Calculated properties

We ran DFT (r2SCAN) on cubic ScZr₃C₄ (No. 221) and found that its density is 5.87 g/cm³, its energy above competing phases is 55 meV/atom, its cohesive energy is 7.29 eV/atom and its states at Fermi level is 0.28 per eV per atom.

When GdFeO3-type NaPaO₃ is calculated with DFT (r2SCAN), the density is 6.92 g/cm³, the energy above competing phases is 9 meV/atom and the cohesive energy is 6.50 eV/atom.

We ran r²SCAN+rVV10 on triclinic AlVSi₇O₁₈ (No. 1) and found that its density is 2.72 g/cm³, its energy above competing phases is 24 meV/atom and its cohesive energy is 6.46 eV/atom.

We ran DFT (r2SCAN) on orthorhombic BaAg₂TiS₄ (No. 23) and found that its density is 4.55 g/cm³, its energy above competing phases is 1 meV/atom and its cohesive energy is 4.29 eV/atom.

We ran r²SCAN+D4 on rhombohedral Ga₈Si₄₈Te₇ (No. 160) and found that its density is 3.29 g/cm³ and its energy above competing phases is 46 meV/atom.

When trigonal ordered In₀.₅Ga₀.₅Te (No. 164) is calculated with r²SCAN+rVV10, the density is 5.50 g/cm³, the energy above competing phases is 24 meV/atom and the cohesive energy is 3.06 eV/atom.

When orthorhombic Rb₃₁Ga(BF₄)₂Br₂₄Cl₆ (No. 35) is calculated with r²SCAN+rVV10, the density is 3.32 g/cm³, the energy above competing phases is 22 meV/atom and the cohesive energy is 3.47 eV/atom.

When rhombohedral Sc₃Ti₁₃C₈ (No. 166) is calculated with DFT (r2SCAN), the density is 4.20 g/cm³, the energy above competing phases is 72 meV/atom, the cohesive energy is 6.26 eV/atom and the states at Fermi level is 0.62 per eV per atom.

When orthorhombic Ho₂Ni₂Al (No. 71) is calculated with DFT (r2SCAN), the density is 8.67 g/cm³, the energy above competing phases is -10 meV/atom and the states at Fermi level is 0.55 per eV per atom.

When NiPt2Sn6 (P-3m1) is calculated with DFT (r2SCAN), the density is 9.81 g/cm³, the energy above competing phases is 7 meV/atom, the cohesive energy is 4.28 eV/atom and the states at Fermi level is 0.29 per eV per atom.

When orthorhombic Hf₃NiPt₂InSnSb (No. 44) is calculated with DFT (PBEsol), the density is 12.25 g/cm³ and the energy above competing phases is 46 meV/atom.

When trigonal Cs₂TcO₃F₃ (No. 156) is calculated with r²SCAN+rVV10, the density is 4.86 g/cm³, the energy above competing phases is -73 meV/atom and the cohesive energy is 4.55 eV/atom.

When rhombohedral LuPa₃N₄ (No. 166) is calculated with DFT (r2SCAN), the density is 13.10 g/cm³, the energy above competing phases is 32 meV/atom, the cohesive energy is 7.15 eV/atom and the states at Fermi level is 0.54 per eV per atom.

We ran DFT (r2SCAN) on monoclinic LiAgZn₄Al₂O₈ (No. 7) and found that its density is 5.00 g/cm³, its energy above competing phases is 48 meV/atom and its cohesive energy is 4.57 eV/atom.

When cubic Ba₂HfOsO₆ (No. 225) is calculated with DFT (r2SCAN), the density is 8.95 g/cm³, the energy above competing phases is 20 meV/atom, the cohesive energy is 6.37 eV/atom and the states at Fermi level is 0.21 per eV per atom.

When monoclinic ZnBe₂S₃ (No. 9) is calculated with DFT (r2SCAN), the density is 3.11 g/cm³, the energy above competing phases is 15 meV/atom and the cohesive energy is 4.12 eV/atom.

When cubic K₂Pb₂O₃ (No. 199) is calculated with vdW-DF-cx, the density is 6.05 g/cm³ and the energy above competing phases is -46 meV/atom. Experimentally, K2Pb2O3 (I213) has a density of 5.98 g/cm³ (cubic).

When tetragonal K₄LiMg₂GaAs₄ (No. 121) is calculated with r²SCAN+rVV10, the density is 3.16 g/cm³, the energy above competing phases is 9 meV/atom and the cohesive energy is 2.80 eV/atom.

When monoclinic Hg₂Zn₂TeSe₃ (No. 5) is calculated with r²SCAN+rVV10, the density is 6.94 g/cm³, the energy above competing phases is 47 meV/atom and the cohesive energy is 2.40 eV/atom.

When minium (Pb₃O₄) is calculated with DFT (r2SCAN), the density is 8.67 g/cm³, the energy above competing phases is -26 meV/atom and the cohesive energy is 4.00 eV/atom. In the lab, Pb3O4 (P42/mbc) shows a density of 8.926 g/cm³ (minium, 298 K, X-ray density) and a cohesive energy of 3.3927 eV per atom (tetragonal, 0 K).

When tetragonal RbTi₂W₅Bi (No. 129) is calculated with r²SCAN+rVV10, the density is 11.24 g/cm³, the energy above competing phases is 89 meV/atom, the cohesive energy is 6.22 eV/atom and the states at Fermi level is 0.62 per eV per atom.

When tetragonal BaNiGeO (No. 129) is calculated with r²SCAN+rVV10, the density is 6.73 g/cm³, the energy above competing phases is 60 meV/atom, the cohesive energy is 5.01 eV/atom and the states at Fermi level is 0.35 per eV per atom.

When La3MgAl8 (P-4m2) is calculated with DFT (r2SCAN), the density is 4.19 g/cm³, the energy above competing phases is 54 meV/atom, the cohesive energy is 3.92 eV/atom and the states at Fermi level is 0.69 per eV per atom.

We ran DFT (PBEsol) on Rb4ScHf2SnSbO12 (P3m1) and found that its density is 6.64 g/cm³ and its energy above competing phases is 22 meV/atom.

We ran DFT (r2SCAN) on β-HgS (No. 216) and found that its density is 7.42 g/cm³, its cohesive energy is 1.92 eV/atom and its states at Fermi level is 0.004 per eV per atom. As measured, it has a density of 7.73 g/cm³ (β (black), powder) and a cohesive energy of 95 kcal/mol (four-coordinate structure).

We ran DFT (r2SCAN) on LaO(NO3) (Pcca) and found that its density is 4.60 g/cm³, its energy above competing phases is -57 meV/atom and its cohesive energy is 5.18 eV/atom.

We ran DFT (r2SCAN) on tetragonal Mo₈Si₁₅S (No. 99) and found that its density is 6.30 g/cm³, its energy above competing phases is 104 meV/atom, its cohesive energy is 5.32 eV/atom and its states at Fermi level is 0.14 per eV per atom.

We ran DFT (r2SCAN) on ThRu2Ga2 (Fddd) and found that its density is 10.15 g/cm³, its energy above competing phases is -21 meV/atom and its states at Fermi level is 0.31 per eV per atom.

When tetragonal BaCdO₂ (No. 115) is calculated with r²SCAN+U, the density is 6.50 g/cm³.

When TaNiAs2 (Pnma) is calculated with DFT (r2SCAN), the density is 10.02 g/cm³, the energy above competing phases is 178 meV/atom, the cohesive energy is 4.88 eV/atom and the states at Fermi level is 0.30 per eV per atom.

When tetragonal Cu₇NiO₈ (No. 123) is calculated with r²SCAN+U, the density is 6.56 g/cm³, the energy above competing phases is 133 meV/atom and the states at Fermi level is 0.05 per eV per atom.

When orthorhombic TlNb₃O₈ (No. 63) is calculated with DFT (r2SCAN), the density is 5.44 g/cm³, the energy above competing phases is 3 meV/atom and the cohesive energy is 6.34 eV/atom.